Computed values

Formula; Space group; Functional; Result
Si₂CGe; No. 160; DFT-PBEsol; "density 3.944 g/cm³; mean distance to the nearest neighbour 2.032 Å; lattice constant a 3.362 Å; lattice constant c 18.16 Å; mean distance from the Si site to its first shell of neighbours 1.985 Å"
ZrSi7C8; P3m1; DFT (LDA); "density 3.671 g/cm³; mean distance to the nearest neighbour 1.898 Å; lattice constant a 3.111 Å; lattice constant c 20.72 Å; mean distance from the Zr site to its 4 nearest neighbours 2.110 Å"
Sr₅Ag₄Al; No. 123; DFT-PBEsol; "density 5.187 g/cm³; mean distance to the nearest neighbour 3.333 Å; lattice constant a 3.824 Å; mean distance from the Ag site to its first shell of neighbours 3.476 Å"
AlB₃As₄; No. 44; PBE+D3(BJ); "density 3.866 g/cm³; mean distance to the nearest neighbour 2.012 Å; lattice constant a 3.514 Å; lattice constant b 13.98 Å; lattice constant c 6.278 Å; mean distance from the As site to its first shell of neighbours 2.015 Å"
TaNbNi6; P4/mmm; DFT-PBE; "density 10.39 g/cm³; mean distance to the nearest neighbour 2.600 Å; lattice constant a 3.682 Å; lattice constant c 7.380 Å; mean distance from the Ni site to its 12 nearest neighbours 2.605 Å"
Y₂PICl₂; No. 47; DFT-PBEsol; "density 3.982 g/cm³; mean distance to the nearest neighbour 2.768 Å; lattice constant a 5.476 Å; lattice constant b 5.478 Å; lattice constant c 5.653 Å; mean distance from the I site to its 2 nearest neighbours 2.826 Å"
SnZrGe2O8; Pmm2; PBE+D3(BJ); "density 6.072 g/cm³; mean distance to the nearest neighbour 1.941 Å; lattice constant a 3.217 Å; lattice constant b 3.674 Å; lattice constant c 11.18 Å; mean distance from the Sn site to its 4 nearest neighbours 2.001 Å"
InB₂As₃; No. 164; PBE+D3(BJ); "density 5.781 g/cm³; mean distance to the nearest neighbour 2.133 Å; lattice constant a 3.375 Å; lattice constant c 21.03 Å; mean distance from the In site to its first shell of neighbours 2.448 Å"
YRuBi; No. 216; DFT-PBE; "density 8.972 g/cm³; mean distance to the nearest neighbour 2.884 Å; lattice constant a 6.660 Å; mean distance from the Ru site to its 8 nearest neighbours 2.884 Å"
Pt3CoAl4; R3; DFT-PBEsol; "density 11.28 g/cm³; mean distance to the nearest neighbour 2.488 Å; lattice constant a 6.807 Å; lattice constant c 8.278 Å; mean distance from the Co site to its 7 nearest neighbours 2.547 Å"
Ca₂ScTaO₆; No. 25; DFT-PBE; "density 4.930 g/cm³; mean distance to the nearest neighbour 2.030 Å; lattice constant a 3.994 Å; lattice constant b 8.060 Å; lattice constant c 4.207 Å; mean distance from the Ca site to its 6 nearest neighbours 2.544 Å"
Fe₂CoCu; No. 123; DFT-PBEsol; "density 8.832 g/cm³; mean distance to the nearest neighbour 2.496 Å"
Zr₂NbN₃; No. 164; DFT-PBEsol; "density 7.749 g/cm³; mean distance to the nearest neighbour 2.237 Å; lattice constant a 3.182 Å; lattice constant c 7.757 Å; mean distance from the Zr site to its 6 nearest neighbours 2.261 Å"
CuZnO₂; No. 115; DFT (LDA); "density 6.099 g/cm³; mean distance to the nearest neighbour 1.916 Å; lattice constant a 3.156 Å; mean distance from the Cu site to its 4 nearest neighbours 1.917 Å"
TiWNiCu; No. 99; DFT-PBEsol; "density 11.08 g/cm³; mean distance to the nearest neighbour 2.522 Å; lattice constant a 3.035 Å; lattice constant c 5.755 Å; mean distance from the Ni site to its 14 nearest neighbours 2.710 Å"
VWC₂; No. 166; DFT-PBEsol; "density 11.25 g/cm³; mean distance to the nearest neighbour 2.107 Å; lattice constant a 3.005 Å; lattice constant c 14.66 Å; mean distance from the V site to its 6 nearest neighbours 2.091 Å"